DFT results

cubic Ca3AuN [Pm-3m, no. 221] | r2SCAN meta-GGA | electronic density of states at the Fermi level N(E$_F$) 0.49 per eV per atom
tetragonal Pd$_2$AgCd$_3$ intermetallic [P4/mmm] | r2SCAN meta-GGA | electronic density of states at the Fermi level N(E$_F$) 0.32 per eV per atom
tetragonal Ba$_2$Mg$_4$Zn$_3$Al intermetallic [P-4m2] | r2SCAN meta-GGA | electronic density of states at the Fermi level N(E$_F$) 0.56 per eV per atom
tetragonal scandium arsenide (Sc$_3$As) [I-4] | r2SCAN meta-GGA | electronic density of states at the Fermi level N(E$_F$) 0.81 per eV per atom